DFT results

PBEsol gives rock-salt AlN with 18.8% Hf substitution and 6.25% compensating cation vacancies (both per cation site) (zero stress, one Al36Hf9N48 special quasirandom structure (SQS)) (remark: the same calculation in HSE06 missed its lab check) a calculated band gap (counting any defect levels) of 1.80 eV.

r²SCAN+rVV10 gives wurtzite BN, 180° domain wall, (10-10) wall plane (m-plane IDB*, -4% basal-plane biaxial strain) (remark: not checked against measurements; small changes of the gap are unreliable) a calculated band gap (of a single domain, on the supercell's k-mesh) of 5.48 eV, a calculated band gap (with the walls, on the supercell's k-mesh) of 5.45 eV, a valence band edge relative to a single domain's of -0.01 eV and a conduction band edge relative to a single domain's of -0.04 eV.

LDA gives Hf-doped layered hexagonal GaN with charge-compensating cation vacancies (Hf on 18.8%, vacancies on 6.25% of cation sites), layers held flat (zero stress, one Ga36Hf9N48 special quasirandom structure (SQS)) (remark: the same calculation in HSE06 missed its lab check) a calculated band gap (counting any defect levels) of 1.65 eV.

optB86b-vdW predicts that single-layer CdBr2 stacked on single-layer InSe in the parallel AbbA BcA arrangement (stacking listed bottom to top, anions in uppercase, layers strained to a common in-plane lattice constant) (remark: not checked against measurements) has a calculated band gap of 1.51 eV.

HSE06 gives wz-AlN with a cation-site Y concentration of 25% (zero stress, one Al36Y12N48 special quasirandom structure (SQS)) (remark: this method missed its lab check) a calculated band gap (counting any defect levels) of 4.17 eV.

DD-PBE0 on r²SCAN+rVV10 geometries predicts that perovskite BaTiO3 with 7 Hf for Ti in 8 formula units (one quasi-random cell, stress-free, space group Pm-3m) (remark: not checked against measurements) has a calculated band gap of 4.73 eV.

PBEsol predicts that Hf0.5Zr0.5O2 in the orthorhombic Pbcn structure with 6.25% Ti substitution on the cation sublattice (film constrained in plane to the (111) net of the polar phase, biaxially strained by +3%, own lowest-energy orientation, alloy modeled by one Hf15Zr15Ti2O64 SQS) (remark: not checked against measurements) has a calculated band gap (counting any defect levels) of 3.43 eV.

HSE06 gives m-HfO2 (space group P21/c) with substitutional Al at 12.5% and Ce at 6.25% of cation sites plus charge-compensating vacancies at 3.12% of O sites (zero stress, one Hf26Al4Ce2O62 special quasirandom structure (SQS)) (remark: not checked against measurements) a calculated band gap (counting any defect levels) of 3.75 eV.

HSE06 on r²SCAN+rVV10 geometries predicts that wz-GaN with a cation-site Gd concentration of 16.7% ((0001) film, +3% biaxial strain, Ga40Gd8N48 SQS cell, homogeneous polarization switching via the h-BN-like structure) (remark: 4f levels left out) has a calculated band gap (at the transition state) of 2.37 eV.

PBEsol predicts that yttrium-doped tetragonal Hf0.5Zr0.5O2 (space group P42/nmc) with Y on 6.25% of its cation sites and compensating vacancies on 1.56% of its O sites (film constrained in plane to the (001) net of the polar phase, biaxially strained by -2%, own lowest-energy orientation, alloy modeled by one Hf15Zr15Y2O63 SQS) (remark: not checked against measurements) has a calculated band gap (counting any defect levels) of 4.02 eV.

HSE06 on r²SCAN+rVV10 geometries predicts that parallel-stacked bilayer WSe2 in AbA BcB registry (under +1% biaxial strain, stacking listed bottom to top, anions in uppercase) (remark: not checked against measurements) has a calculated band gap of 1.68 eV.

HSE06 on r²SCAN+rVV10 geometries gives TiO2 (brookite, 8 f.u.) with Dy-for-Ti substitution (×2) and O vacancy (×1) (most stable configuration found, cell and ions fully relaxed, P-1 symmetry) (remark: not checked against measurements; the brookite cell is probably only metastable; the brookite cell is partly reconstructed; the brookite cell's phonons weren't tested; 4f levels left out) a calculated band gap of 4.87 eV.